Simulation summary

titanium silicide TiSi2 [Cmcm, orthorhombic], Ag dissolved, rich limits from the elemental reference phases or the onset of spontaneous vacancy formation, neglecting secondary compound phases
functional: DFT (r2SCAN)
remark: this method missed its lab check
Q (V_Si mechanism, equilibrium, Ti-rich, from the most stable site): 1.04 eV
equilibrium activation energy Q for diffusion via Si vacancies in the Si-rich limit, measured from its lowest-energy site: 1.75 eV

TaSi2 [P6222], dissolved Sn, rich limits set by the pure elements or spontaneous vacancies, ignoring other compounds
functional: PBEsol on r²SCAN geometries
remark: the same calculation in r2SCAN missed its lab check
Q (V_Si mechanism, equilibrium, Ta-rich, from the most stable site): 2.03 eV
equilibrium activation energy Q for diffusion via Si vacancies in the Si-rich limit, measured from its lowest-energy site: 2.90 eV

ruthenium silicide RuSi [Pm-3m, cubic], In dissolved, rich limits from the elemental reference phases or the onset of spontaneous vacancy formation, neglecting secondary compound phases
functional: PBEsol on r²SCAN geometries
remark: the same calculation in r2SCAN missed its lab check
Q (V_Si mechanism, equilibrium, Ru-rich, from the most stable site): 2.23 eV
equilibrium activation energy Q for diffusion via Si vacancies in the Si-rich limit, measured from its lowest-energy site: 3.15 eV